Calculated properties

HISS predicts that an N DB with two Si back bonds near the Si3N4/(001) Si interface (4.1 Å into the amorphous Si3N4 from interface 2) (remark: one site in one model; one charge is only metastable; the glass itself may hold the carrier; the same calculation in HSE06 missed its lab check) has a thermodynamic transition level ε(+1/0) relative to the Si valence band maximum of -0.64 eV and a thermodynamic transition level ε(0/-1) relative to the Si valence band maximum of -0.12 eV.

PBE0-D3(BJ)//ωB97X-D3(BJ) gives the gas-phase oxidative addition IrCp(CO) + HI → IrHCpI(CO) (remark: the same calculation in ωB97M-V missed its lab check on transition metals' reaction enthalpies; strong spin-orbit coupling is left out) an enthalpy of reaction at 298 K of -286.0 kJ mol⁻¹.

one-shot HSE06 on r2SCAN+rVV10 orbitals and geometries gives a vacuum-separated HfO2 (101) slab containing 2 cation planes and constructed from the tetragonal structure (space group P42/nmc) (indexed on a 3.6 × 3.6 × 5.2 Å cell, in-plane lattice relaxed, with areas as cut, bare) (remark: not checked against measurements; the film left that phase as it relaxed, and what it became depends on the search; the k-mesh can miss a band edge) a mean ionization potential (IP) of the top and bottom surfaces of 8.57 eV, an electron affinity χ (two-surface average) of 2.10 eV and a calculated energy band gap (counting any surface states) of 6.47 eV.

ωB97X-D3(BJ) gives gaseous SbFCl2⁻ (doublet, anion of: dichlorofluoroantimony) a zero point energy (ZPE) of 0.086 eV.

r2SCAN+rVV10 gives HfO2 in the tetragonal P42/nmc structure with Al replacing 12.5% of the cations, charge-balanced by vacancies on 3.12% of the O sites (clamped to the polar phase's (111) plane at +2% biaxial strain, in its own lowest orientation, one quasi-random Hf28Al4O62 cell) (remark: this method missed its lab check; the tetragonal cell is distorted, and is tetragonal only on average) a tr(ε^S)/3 (static, relative) of 25.8, a zero-frequency out-of-plane permittivity, strain-clamped, with the fourfold axis roughly 55° from the film normal of 23.9, a smallest principal component of the clamped static dielectric tensor of 17.9, an intermediate principal static κ at fixed strain of 27.1 and a maximum principal value of the clamped static dielectric tensor (constant strain) of 32.4.

ωB97M-V//ωB97X-D3(BJ) gives the process VCl3(SH)(g) + e⁻ → VCl2(SH)(g) + Cl⁺(g) + 2e⁻ (remark: not checked against measurements) a 0 K thermochemical limit for the reaction of 15.98 eV.

optB88-vdW//rev-vdW-DF2 gives the reaction Si(CH3)2(N(CH3)2)* → N(CH3)2* + Si(CH3)2* on Mo(110) (remark: the same calculation in rev-vdW-DF2 missed its lab check) an activation energy (E_a) relative to the adsorbed reactant state of 0.74 eV.

r2SCAN molecular dynamics predicts that the recoil ejection of F from the surface of silicon (100) (clean p(2×2) asymmetric-dimer starting surface, HF uptake 6.8 nm⁻²) (kick along the outward normal to the F atom, which has 1 F-Si bond to the surface and is outermost, 1.18 nm² cell at 0 K, one trajectory after a recoil of 8.629 eV) has a potential energy gained by the system at time 75.25 fs of 7.16 eV.